Simulation summary

According to DFT-PBEsol, monoclinic ordered AgPbBr0.5Cl2.5 [Cm] has a static dielectric constant of 13.9.

According to DFT-r2SCAN, monoclinic ordered BaSi0.5Ge0.5O3 [P21] (remark: doubtful: this method may have relaxed the cell to another structure than the given one) has a static dielectric constant of 10.4.

At the DFT-r2SCAN level, tetragonal Ca2H2BrI [P4mm] shows a static dielectric constant of 7.9.

According to DFT-PBEsol, Be2Zn3STe4 [R3m] (remark: doubtful) has a static dielectric constant of 12.2.

At the DFT-PBEsol level, monoclinic MgY2F8 [C2/m] (uniaxially strained by +3% along [010], zero transverse strain) shows a static dielectric constant of 10.0.

According to DFT-PBEsol, trigonal AcScWO6 [P312] has a static dielectric constant of 23.8.

According to DFT-r2SCAN, CaSnO3 [Cmcm] (+2% uniaxial strain along [100], other dimensions held) has a static dielectric constant of 13.2. When unstrained CaSnO3 (Pnma) is measured, the static permittivity is 14 (ceramic).

According to DFT-PBEsol, triclinic ordered Mg0.5Cd0.5GeP1.5As0.5 [P1] (+4.5% [010] uniaxial strain) (remark: doubtful) has a static dielectric constant of 14.7.

According to DFT-r2SCAN, cubic ordered Mg0.75Zn0.25Te [P-43m] (+4.5% biaxial strain in (111), no Poisson relaxation) has a static dielectric constant of 9.1.

At the DFT-r2SCAN level, orthorhombic Al3PAs2 [Imm2] shows a static dielectric constant of 10.0.

At the DFT-PBEsol level, orthorhombic CdGa2O4 [Imma] (remark: doubtful) shows a static dielectric constant of 14.1.

At the DFT-r2SCAN level, Ca2GaSbO6 [I4/m] shows a static dielectric constant of 22.5.

At the DFT-PBEsol level, cubic MgTiRhIn [F-43m] (remark: doubtful) shows a static dielectric constant of 42.6.

At the DFT-PBEsol level, hexagonal Al5C3N [P63mc] (-1.5% (10-10) biaxial strain) shows a static dielectric constant of 15.0.

At the DFT-PBEsol level, monoclinic ordered K0.5Rb1.5ZnSe2 [Cm] shows a static dielectric constant of 8.7.

According to DFT (LDA), tetragonal Li3PSe4 [I-42m] has a static dielectric constant of 8.0.

According to DFT-r2SCAN, wolframite-type MgMoO4 [P2/c] (at 6 GPa) has a static dielectric constant of 13.7. Experiment gives MgMoO4 (C2/m) at ambient pressure a static permittivity of 7.07 (ceramic, microwave frequency).

At the DFT-PBEsol level, tetragonal BeLi2Cl4 [I-42m] shows a static dielectric constant of 4.6.

According to DFT-PBEsol, rhombohedral BiAlO3 [R3c] (+0.8% (11-20) biaxial strain) has a static dielectric constant of 51.0. When unstrained BiAlO3 (rhombohedral, R3c) is measured, the static permittivity is 94.2 (ceramic, 298 K).

At the DFT-r2SCAN level, tetragonal MgSeO4 [I-4] (+0.75% (001) biaxial strain) shows a static dielectric constant of 3.6.

According to DFT-r2SCAN, YWN3 [R3c] (at 10 GPa) has a static dielectric constant of 74.2.

According to DFT-r2SCAN, monoclinic Rb2HOBr [P21/m] (-1% [001] uniaxial strain) has a static dielectric constant of 5.7.

According to DFT-r2SCAN, chalcopyrite MgGeP2 (+1.6% [001] uniaxial strain) has a static dielectric constant of 10.7.

According to DFT-PBEsol, tetragonal AgCuAl2Te4 [I-4] (remark: doubtful) has a static dielectric constant of 11.4.

At the DFT-PBEsol level, trigonal Cs2LiAlH6 [P-3m1] shows a static dielectric constant of 7.9.

At the DFT-PBEsol level, cubic LiTiPtAl [F-43m] shows a static dielectric constant of 29.5.

According to DFT-PBEsol, triclinic HgGaAlTe3Se [P1] (remark: doubtful) has a static dielectric constant of 14.3.

According to DFT-PBEsol, CaWO4 [I41/a] (+2.25% shear strain between [001] and [110]) has a static dielectric constant of 11.6. Experimentally, unstrained CaWO4 (I41/a) has a static permittivity of 10 (ceramic, microwave frequency).

At the DFT-r2SCAN level, cubic Ba2GaNbO6 [Fm-3m] shows a static dielectric constant of 32.9.

According to DFT-r2SCAN, Na2AsPS4 [P1] (+2% uniaxial strain along [001], other dimensions held) has a static dielectric constant of 7.4.

At the DFT-PBEsol level, HgPb3Se3Te [R3m] (remark: doubtful) shows a static dielectric constant of 36.0.

At the r²SCAN+D3(BJ) level, tetragonal AgCuAl2S4 [I-42m] shows a static dielectric constant of 7.7.